Computed values

We ran PBEsol on HSE06 geometries on Ir<sub>i</sub> in beta-silicon nitride (charge state +1, total spin 1, approximate point group S<sub>6</sub>) and found that its total iridium spin population is 1.44 electrons, its total nitrogen spin population is 0.53 electrons and its total silicon spin population is 0.02 electrons.